Computed values

Cd2Hg2S2TeSe in Pm, +1.6% uniaxial strain along [001]; PBE; strain energy 0.915 meV/atom; σ (uniaxial, tension positive) 0.664 GPa
Au2BaCaSi2 in Pmm2, -3% [001] uniaxial strain; PET-OMAD-S (machine-learned potential); strain energy 5.877 meV/atom; σ (uniaxial, tension positive) -2.744 GPa